Computed values

Formula & Space group & System & Theory & Remark & Uniaxial tensile stress (negative in compression) [GPa] \\
\hline
Cs$_3$AgTe & P6$_3$/m & uniaxially strained by -1.5% along [0001] & r2SCAN-L & - & -0.368 \\
Co$_2$PdPt$_5$ & I4/mmm & uniaxially strained by +2.4% along [001] & EAM (force field) & - & 3.773 \\
AcZn$_2$VN$_4$ & I-42m & uniaxially strained by +1% along [001] & MACE-MPA-0+D3(BJ) (machine-learned potential) & - & 0.922 \\
La$_2$CrMoO$_8$ & C2 & uniaxially strained by +2% along [001] & PBEsol & doubtful & 0.240 \\
Hf$_2$Mn$_3$Fe & R-3m & under uniaxial strain of +2% in the [0001] direction, other dimensions fixed & r²SCAN & doubtful & 5.708 \\
Cu$_2$TeBr$_6$ & R-3 & uniaxially strained by +1.2% along [1-100] & HSE06+D3 & doubtful: the cell may not be fully relaxed & 0.520 \\